r2SCAN+rVV10//rev-vdW-DF2 gives the reaction Ta(CO)3* → Ta(CO)2* + CO* on Al-terminated Al3Ta(110) (remark: this method puts whole depositions too far uphill) a ΔEr (each adsorbed species calculated separately) of 1.07 eV. optB88-vdW//r2SCAN+rVV10 predicts that the reaction Ru(EtCp)2 → C14H17Ru* + H* (by C-H scission; Ru(EtCp)2 = bis(ethylcyclopentadienyl)ruthenium) at a full inhibitor layer of butanethiol (bound by BuSH → C4H9S* + ½ H2; 6.1 per nm²), less one molecule per cell, on clean (111) facet of Cu (1.48 nm² cell) (remark: not checked against measurements) has a reaction energy before product desorption, relative to the separated reactants of 1.04 eV. rev-vdW-DF2//r2SCAN+rVV10 predicts that the reaction O-H* + Hf(MeCp)2Me(OMe) → O-Hf(MeCp)2(OMe)* + CH4 (Hf(MeCp)2Me(OMe) = methoxo(methyl)bis(methylcyclopentadienyl)hafnium) at a full inhibitor layer of acetic acid (bound by AcOH + OH* → C2H3O2* + H2O; 3.4 per nm²) on amorphous SiO2 surface with an OH density of 4.1 nm⁻² (1.45 nm² cell) (remark: not checked against measurements; a spectator ligand has slipped on or left its metal; one patch of a glass that a learned potential made; the slab has a lower form) has a reaction energy before product desorption, relative to the separated reactants of -0.82 eV and a ΔEr for non-interacting reactants going to non-interacting products of -0.68 eV. r2SCAN+rVV10//rev-vdW-DF2 gives CCHCHCHCHC* → CCHCHCCHC* + H* on Ru(0001) (remark: not checked against measurements) a ΔEr (each adsorbed species calculated separately) of -0.29 eV.